DFT results

Crystal	Space group	System	Method	Atomic volume [Å^3/atom]
W$_3$SnSe$_8$	Pmm2	-	rev-vdW-DF2	22.7
EuTiGe$_3$O$_9$	P$\bar{6}$c2	-	PBE+U	14.6
BaLaAuSi$_3$	Amm2	-	r2SCAN	24.4
ordered Sb$_{0.5}$P$_{1.5}$Al	P3m1	-	r2SCAN	23.7
Cs5Sr2As3	I4/mmm	+1.5% biaxial strain in the (100) plane	PET-MAD-S 1.6 (machine-learned potential)	42.9
PbTaO3	Pm-3m	-	MACE-MPA-0 (machine-learned potential)	13.7
Mo2GaC MAX phase	P63/mmc	-1.2% biaxial strain in the (0001) plane	PBEsol	12.9
Ba2ZrTiO6	P4/mmm	started as P4/mmm	PBEsol	13.7